Computed values

Calculations on PbHg2ZnSe4 (R3m, no. 160) (keeping the PbHg2ZnS4 lattice) with PBEsol0 yield a theoretical minimum direct energy gap of 1.878 eV.
Calculations on Al2Ti2O7 (C2/c, no. 15) (P = 12 GPa) with HSE06 yield a theoretical minimum direct energy gap of 4.903 eV.
With PBEsol, we obtain for cubic CaTiO3 a theoretical minimum direct energy gap of 2.308 eV. When CaTiO3 (orthorhombic perovskite, Pnma) is measured, the smallest direct gap is 3.5 eV (Gamma-Gamma, approximate).
With PBEsol, we obtain for Sc2InAl2N5 (P-1) (on the lattice of Sc2InGa2N5) a theoretical minimum direct energy gap of 2.063 eV.
With r2SCAN, we obtain for Ba2HfGeO6 (P4/mmm) a theoretical minimum direct energy gap of 3.645 eV.
With HISS, we obtain for Ca4SbBr5 (C2/m, no. 12) (-1.5% [010] uniaxial strain) a theoretical minimum direct energy gap of 2.288 eV and a hole conductivity effective mass (directional harmonic mean) of 0.539 m_e.
With CAM-B3LYP, we obtain for C10H14MgN4O8 (P-1, no. 2) (+1.5% (001) biaxial strain, out-of-plane dimension fixed) a theoretical minimum direct energy gap of 8.107 eV.
Calculations on Zr2Pd2InAs (I-42d, no. 122) with mBEEF yield a theoretical minimum direct energy gap of 0.637 eV.
With PBEsol0, we obtain for C3H9Br2IO (C2/c, no. 15) (remark: doubtful: the k-points may have missed a band edge, or a crossing of bands) a theoretical minimum direct energy gap of 4.111 eV.
Calculations on C11H20N2O3 (P1, no. 1) with SCAN0 yield a theoretical minimum direct energy gap of 7.548 eV.
With QSGW, we obtain for ordered Sn0.25Si0.75O2 (Cmmm, no. 65) a theoretical minimum direct energy gap of 7.098 eV.
Calculations on Lu3CuGeS7 (P6_3, no. 173) (P = 2.5 GPa) with HSE06 yield a theoretical minimum direct energy gap of 2.817 eV.